First-principles data

[HSE] model 3 of SiO2 on polar 4H-SiC surfaces, Si atom (bonded to 1 H at 1.79 Å and 4 C at 1.89 to 1.93 Å; bonded to the added H; 6.4 Å into the 4H-SiC from the interface at the C face (000-1) of 4H-SiC) at interstitial H (charge -1; 7.0 Å into the 4H-SiC from the interface at the C face (000-1) of 4H-SiC) in a stack (remark: one small model of the interface): intrinsic-atomic-orbital (IAO) charge of Si (ground state) = 1.06 e
[HSE] amorphous SiO2 capped with amorphous HfO2, Si atom (bonded to 4 O at 1.59 to 1.72 Å; 3.8 Å from the defect's centre; 1.7 Å into the amorphous SiO2 from the interface) at an O vacancy with added H (charge +3; 0.9 Å into the amorphous HfO2 from the interface) in a stack (remark: one small model of the interface; includes a wider rearrangement of the stack; atoms move off their sites; the passivant doesn't stay bonded at the defect): intrinsic-atomic-orbital (IAO) charge of Si (ground state) = 1.80 e
[HSE] amorphous SiO2 capped with amorphous ZrO2, Si atom (bonded to 3 O at 1.54 to 1.56 Å; 2.2 Å from the defect's centre; 3.6 Å into the amorphous SiO2 from the interface) at an O vacancy (charge +2; 3.1 Å into the amorphous SiO2 from the interface) in a stack (remark: one small model of the interface): intrinsic-atomic-orbital (IAO) charge of Si (ground state) = 1.94 e
[HSE] HfO2/SiO2/Si(001), Si atom (bonded to 1 O at 1.62 Å and 3 Si at 2.32 to 2.35 Å; bonded to the added O; 4.7 Å into the Si from the Si/SiO2 interface at the channel's upper face) at interstitial O (charge 0; 3.5 Å into the Si from the Si/SiO2 interface at the channel's upper face) in a stack (remark: one small model of the interface): intrinsic-atomic-orbital (IAO) charge of Si (ground state) = 0.58 e